{"compound": "ε-iron monosilicide (001)", "space_group": "P2₁3", "system": "8.9 Å film", "method": "GGA-PBE", "remark": "doubtful", "work function [eV]": 4.56}
{"compound": "MgCd₂Zn₂Te₅ (010)", "space_group": "Imm2", "system": "8.9 Å film", "method": "GGA-PBEsol", "surface energy [J/m2]": 0.30}
{"compound": "zinc-blende GaAs", "space_group": "F-43m", "system": "(110) surface, 4.1 Å film", "method": "GGA-PBE", "electron affinity [eV]": 3.74, "experiment": "electron affinity 4.07 eV (single crystal, (110) face, photoelectric threshold minus gap)"}
{"compound": "FeTi₂S₄ (001)", "space_group": "C2/m", "system": "10.1 Å film", "method": "SevenNet-0 (machine-learned potential)", "surface energy [J/m2]": 1.30}